First-principles data

HSE12s gives tetragonal Sc₈Zr₂ZnHg [I4/mmm, #139] (+2% uniaxial strain along [110], other dimensions held) a DOS near E_F (about ±0.4 eV) of 1.036 states/eV per atom, a strain energy per atom of 3.706 meV per atom and a uniaxial stress (tension positive) of 2.454 GPa. PBEsol+D3 predicts that cubic Rb₂SBr₆ [Fm3̄m, #225] (remark: doubtful) has an orientationally averaged effective hole mass (harmonic average) of 0.870 mₑ. AM05 gives trigonal CdHgMn₂Te₄ [P3m1, #156] (remark: not the ground state) a DOS near E_F (about ±0.2 eV) of 0.033 states/eV per atom, a degree of spin polarisation around E_F of 35.41 % and a largest on-site spin moment of 4.337 μB. DFT (LDA) gives SnHfO3 [R3m] an average volume per atom of 14 A^3/atom. MS0 predicts that tetragonal TaPt [P4/mmm, #123] has an average volume per atom of 16 A^3/atom. DFT (r2SCAN) gives tetragonal Ti₂WCu [P4/mmm, #123] (on the lattice of Ti2WAl) a phonon-limited basal-plane resistivity at room temperature of 37.68 μΩ cm, a ρ_ph(300 K) along c of 38.20 μΩ cm, a dimensionless electron–phonon coupling λ_el-ph of 0.692 and an electron mean free path at room temperature of 2.708 nm. r2SCAN+SOC gives monoclinic Ca₄TaSbN₆ [C2, #5] an average volume per atom of 16 A^3/atom. hybrid DFT (HSE06) predicts that monoclinic CsSbO₂ [C2/c, #15] has a calculated band-gap energy of 3.4 eV. PET-OMAD-S (machine-learned potential) predicts that CaCdZnS3 [Cm] has an E_f of -1.1 eV atom⁻¹. PET-OMat-S (machine-learned potential) predicts that tetragonal KBaAgVSe₄ [I4̄, #82] (remark: doubtful: the cell is unstable against strain in DFT) has an elastic stiffness constant C11 of 48.16 GPa, an elastic stiffness constant C12 of 23.85 GPa, an elastic stiffness constant C13 of 17.61 GPa, an elastic stiffness constant C33 of 43.00 GPa and an elastic stiffness constant C44 of 5.86 GPa. WC gives tetragonal Hf₅Hg [P4/mmm, #123] a calculated band-gap energy of 0.0 eV. DFT (r2SCAN) gives BaZnLa2O5 [Immm] an E_f of -3.0 eV atom⁻¹.